DFT results

r2SCAN gives Ca3Ag3SiP2 in P-62m, No. 189 a modulus of rigidity (G) of 42 GPa and a Young's modulus of 105 GPa.